First-principles data

rhombohedral vanadium trioxide, bromine replacing oxygen, 1/24 substitution by r²SCAN → N(E) within ~0.4 eV of EF 0.441 states/eV per atom, spin polarisation in the vicinity of the Fermi level 99.01 %, net spin magnetization integrated over the cell 33 μ_B, largest atomic spin magnetic moment 1.756 μ_B
(110) monoclinic gadolinium orthoniobate surface, 9.6-Å-thick slab by HSE → electron affinity (EA) 1.21 eV
(001) CaNi4Si6 surface [I-42m], 4.2-Å-thick slab by r2SCAN+rVV10 → surface energy σ 1.76 J m⁻²
MgTi5Ni6 [C2/m], silver replacing titanium (site 2 of 3), 1/10 substitution by GGA-PBEsol → substitution energy E_sub 0.32 eV
Cs2PdH2 [Pnnm], platinum replacing palladium, 1/6 substitution by GGA-PBEsol → substitution energy E_sub -0.32 eV
NaAg3HfS4 [P-43m], neutral silver vacancy, 36-atom host supercell by r²SCAN → mean radial displacement of the defect's first coordination shell (positive outward) -0.015 Å, largest displacement of a host atom 0.093 Å
Cu [Fm-3m], Co substituting for Cu, 12.5% Co by PBEsol+DMFT → largest long-lived d-shell local moment in the paramagnetic state 1.259 μ_B, max. d-shell μ_inst 1.695 μ_B
GaAl3N3Sb [P3m1], nanosheet, 1 monolayer by HSE → calculated energy gap 0.00 eV
Ti2CuH2 [I4/mmm], (100) surface, 6.2 Å film by GGA-PBEsol → surface energy σ 1.97 J m⁻²
MgMo4Ir5 [P4/mmm] by SevenNet-l3i5 (machine-learned potential) → volume per atom 15.3 Å³/atom
(100) Ta4Pt surface [I4/m], 7.1-Å-thick slab by HSE → vacuum work function 3.74 eV
WTiO4 [I-4m2] by GGA-PBEsol → C44 60.49 GPa, Poisson's ratio (Voigt–Reuss–Hill average) 0.266
MgSc4Al5 [P4/mmm] by DFT-LDA → N(E) within ~0.2 eV of EF 0.594 states/eV per atom
Zr4Mo4Si3Ge [Pm] by GGA-PBEsol → calculated energy gap 0.00 eV
NaLiPo [P4/nmm], phosphorus replacing polonium, 1/8 substitution by AM05 → calculated largest spacing between adjacent energy levels near the Fermi level 1.276 eV, calculated ε(lowest unoccupied) − ε(highest occupied) 0.000 eV
(010) Pd3Ge surface [Pnma], 11.6-Å-thick slab by r²SCAN → calculated energy gap 0.00 eV